- In₆Se₃S₂ (P2₁/m): G0W0@r²SCAN (with r²SCAN's spin-orbit coupling added) computed lowest direct energy gap at the G0W0 level including spin–orbit interaction 0.94 eV, computed offset of the smallest direct gap above the band gap in G0W0 with SOC 0.02 eV
- α-quartz-type BeF₂, (11-21) surface plane: r2SCAN meta-GGA specific surface energy 0.89 J/m2